Relaxed structures from a DFT study of the step SiMe3(NMe2) → SiMe3* + NMe2* on bare Au(111)

They can include metastable forms, forms that only their symmetry keeps from distorting, and reference structures, such as a clean host or a free molecule. Many lattices were held, and may come from another functional. Learned potentials proposed many of the starting structures, and made any amorphous part.

A slab (64 Au, 5 C, 15 H, 1 N and 1 Si atoms), relaxed in r2SCAN+rVV10 with the first 32 atoms held:
86
Lattice="11.5975 0 0 -5.7987 10.0437 0 0 0 21" pbc="T T F"
Au 0 1.674 4.75
Au 2.899 1.674 4.75
Au 5.799 1.674 4.75
Au 8.698 1.674 4.75
Au -1.45 4.185 4.75
Au 1.45 4.185 4.75
Au 4.349 4.185 4.75
Au 7.248 4.185 4.75
Au -2.899 6.696 4.75
Au 0 6.696 4.75
Au 2.899 6.696 4.75
Au 5.799 6.696 4.75
Au -4.349 9.207 4.75
Au -1.45 9.207 4.75
Au 1.45 9.207 4.75
Au 4.349 9.207 4.75
Au 1.45 0.837 7.117
Au 4.349 0.837 7.117
Au 7.248 0.837 7.117
Au 10.148 0.837 7.117
Au 0 3.348 7.117
Au 2.899 3.348 7.117
Au 5.799 3.348 7.117
Au 8.698 3.348 7.117
Au -1.45 5.859 7.117
Au 1.45 5.859 7.117
Au 4.349 5.859 7.117
Au 7.248 5.859 7.117
Au -2.899 8.37 7.117
Au 0 8.37 7.117
Au 2.899 8.37 7.117
Au 5.799 8.37 7.117
Au 7.211 2.505 9.441
Au 5.724 5.048 9.438
Au 1.431 7.568 9.423
Au 2.835 0.019 9.462
Au 5.747 0.013 9.462
Au 8.676 0.034 9.464
Au 11.537 0.05 9.474
Au 1.372 2.521 9.492
Au 4.278 2.527 9.471
Au -0.079 5.031 9.495
Au 2.833 5.041 9.462
Au 8.655 5.021 9.538
Au -1.523 7.531 9.488
Au 7.235 7.513 9.528
Au 4.325 7.571 9.459
Au -1.475 2.573 9.62
Au 7.026 4.122 11.736
Au 0.03 6.79 11.727
Au 1.365 4.223 11.844
Au -4.441 9.215 11.828
Au -1.528 9.229 11.836
Au 2.816 1.691 11.872
Au 5.661 1.659 11.869
Au 8.556 1.661 11.869
Au 4.204 4.195 11.888
Au 2.846 6.719 11.875
Au 5.661 6.69 11.87
Au 4.254 9.209 11.873
Au 1.385 9.252 11.861
Au -3.065 6.749 11.989
Au -0.058 1.641 12.074
Au -1.556 4.139 12.053
N -2.302 5.53 13.693
H 7.507 4.429 14.014
H -0.478 6.588 13.956
Si 0.085 1.423 14.461
C -1.325 6.208 14.541
C 8.259 4.996 14.575
H 6.348 9.025 14.717
H -3.739 9.954 14.704
H 9.444 0.404 14.824
H 9.319 2.164 14.781
H 2.007 2.957 14.829
H 0.497 3.867 14.756
C -4.777 9.954 15.05
C 9.935 1.331 15.131
C 0.953 2.945 15.124
H 7.744 5.809 15.108
H -1.785 7.061 15.06
H 8.703 4.325 15.325
H -0.931 5.518 15.301
H -4.771 9.959 16.148
H 9.969 1.359 16.228
H 0.9 2.943 16.221

A slab (64 Au, 5 C, 15 H, 1 N and 1 Si atoms), relaxed in rev-vdW-DF2 with the first 32 atoms held:
86
Lattice="11.5975 0 0 -5.7987 10.0437 0 0 0 21" pbc="T T F"
Au 0 1.674 4.75
Au 2.899 1.674 4.75
Au 5.799 1.674 4.75
Au 8.698 1.674 4.75
Au -1.45 4.185 4.75
Au 1.45 4.185 4.75
Au 4.349 4.185 4.75
Au 7.248 4.185 4.75
Au -2.899 6.696 4.75
Au 0 6.696 4.75
Au 2.899 6.696 4.75
Au 5.799 6.696 4.75
Au -4.349 9.207 4.75
Au -1.45 9.207 4.75
Au 1.45 9.207 4.75
Au 4.349 9.207 4.75
Au 1.45 0.837 7.117
Au 4.349 0.837 7.117
Au 7.248 0.837 7.117
Au 10.148 0.837 7.117
Au 0 3.348 7.117
Au 2.899 3.348 7.117
Au 5.799 3.348 7.117
Au 8.698 3.348 7.117
Au -1.45 5.859 7.117
Au 1.45 5.859 7.117
Au 4.349 5.859 7.117
Au 7.248 5.859 7.117
Au -2.899 8.37 7.117
Au 0 8.37 7.117
Au 2.899 8.37 7.117
Au 5.799 8.37 7.117
Au 2.837 0.02 9.491
Au 5.746 0.014 9.493
Au 8.673 0.035 9.495
Au 11.539 0.048 9.505
Au 1.376 2.522 9.52
Au 4.282 2.528 9.501
Au 7.211 2.507 9.469
Au -0.073 5.03 9.517
Au 2.835 5.043 9.492
Au 5.727 5.049 9.465
Au -1.523 7.536 9.514
Au 1.428 7.568 9.455
Au 4.323 7.571 9.49
Au 8.659 5.025 9.561
Au 7.232 7.516 9.556
Au -1.473 2.57 9.653
Au 7.043 4.132 11.785
Au 0.013 6.776 11.781
Au 2.812 1.689 11.927
Au 5.669 1.662 11.926
Au 8.568 1.67 11.927
Au 1.361 4.215 11.899
Au 4.211 4.194 11.941
Au 2.841 6.719 11.932
Au 5.669 6.692 11.928
Au -4.438 9.215 11.883
Au -1.528 9.228 11.898
Au 1.383 9.247 11.917
Au 4.259 9.213 11.93
Au -1.554 4.165 12.119
Au -3.046 6.739 12.054
Au -0.064 1.648 12.156
N -2.31 5.541 13.803
H 7.486 4.441 14.103
H -0.483 6.611 14.061
Si 0.09 1.415 14.565
C 8.244 5 14.677
C -1.329 6.217 14.653
H 6.353 9 14.82
H -3.721 9.937 14.813
H 9.442 0.379 14.936
H 9.305 2.153 14.893
H 2.03 2.946 14.94
H 0.513 3.874 14.867
C 9.932 1.318 15.242
C 0.968 2.941 15.234
H 7.73 5.815 15.225
H -1.794 7.067 15.191
C -4.769 9.936 15.155
H 8.687 4.313 15.426
H -0.922 5.515 15.409
H 9.975 1.346 16.347
H 0.91 2.931 16.339
H -4.771 9.946 16.262

A slab (64 Au, 5 C, 15 H, 1 N and 1 Si atoms), relaxed in PBEsol with the first 32 atoms held:
86
Lattice="11.5975 0 0 -5.7987 10.0437 0 0 0 21" pbc="T T F"
Au 0 1.674 4.75
Au 2.899 1.674 4.75
Au 5.799 1.674 4.75
Au 8.698 1.674 4.75
Au -1.45 4.185 4.75
Au 1.45 4.185 4.75
Au 4.349 4.185 4.75
Au 7.248 4.185 4.75
Au -2.899 6.696 4.75
Au 0 6.696 4.75
Au 2.899 6.696 4.75
Au 5.799 6.696 4.75
Au -4.349 9.207 4.75
Au -1.45 9.207 4.75
Au 1.45 9.207 4.75
Au 4.349 9.207 4.75
Au 1.45 0.837 7.117
Au 4.349 0.837 7.117
Au 7.248 0.837 7.117
Au 10.148 0.837 7.117
Au 0 3.348 7.117
Au 2.899 3.348 7.117
Au 5.799 3.348 7.117
Au 8.698 3.348 7.117
Au -1.45 5.859 7.117
Au 1.45 5.859 7.117
Au 4.349 5.859 7.117
Au 7.248 5.859 7.117
Au -2.899 8.37 7.117
Au 0 8.37 7.117
Au 2.899 8.37 7.117
Au 5.799 8.37 7.117
Au 2.838 0.016 9.432
Au 5.751 0.011 9.43
Au 8.676 0.036 9.433
Au 11.541 0.047 9.444
Au 4.281 2.525 9.439
Au 7.21 2.508 9.416
Au 2.832 5.042 9.429
Au 5.727 5.046 9.412
Au 1.432 7.568 9.399
Au 4.325 7.572 9.428
Au 1.373 2.523 9.458
Au -0.081 5.035 9.466
Au 8.649 5.023 9.501
Au -1.519 7.528 9.46
Au 7.236 7.519 9.49
Au -1.475 2.573 9.563
Au 7.026 4.122 11.695
Au 0.04 6.797 11.687
Au 2.815 1.694 11.794
Au 5.667 1.659 11.792
Au 8.568 1.671 11.795
Au 1.368 4.222 11.772
Au 4.207 4.2 11.801
Au 2.853 6.728 11.79
Au 5.669 6.697 11.79
Au -4.439 9.222 11.767
Au -1.525 9.233 11.762
Au 4.263 9.223 11.799
Au 1.393 9.258 11.786
Au -3.053 6.745 11.911
Au -0.061 1.656 11.99
Au -1.56 4.167 11.958
N -2.297 5.528 13.603
H -0.476 6.607 13.846
H 7.495 4.439 13.899
Si 0.092 1.408 14.384
C -1.309 6.182 14.449
C 8.276 4.976 14.479
H 6.351 9 14.625
H -3.723 9.939 14.617
H 9.443 0.382 14.731
H 9.322 2.159 14.716
H 2.024 2.944 14.738
H 0.497 3.86 14.69
H -1.769 7.013 15.021
C -4.769 9.934 14.967
C 9.94 1.311 15.057
C 0.966 2.929 15.05
H 7.779 5.781 15.058
H 8.722 4.258 15.2
H -0.874 5.463 15.174
H -4.766 9.938 16.075
H 9.979 1.321 16.164
H 0.924 2.914 16.157
